Ca4N2HBr in R-3m, No. 166
functional: PBEsol+D3
volume per atom: 17.3 Å³/atom

YFe2C6 in P6/mmm, on the lattice of YFe2O6
functional: DFT (PBEsol)
average nearest-neighbor distance ⟨d_NN⟩: 1.722 Å
mean distance d_avg of the 2 nearest atoms from the C site: 1.815 Å

NbGeO4 in Cmmm, No. 65, +2% biaxial strain in the (001) plane, other dimensions held
functional: DFT (PBEsol)
calculated band gap E_g: 0.00 eV

CrRh2S4 in Fd-3m, No. 227
functional: PET-OMat-S (machine-learned potential)
formation energy from the elements: -0.46 eV atom⁻¹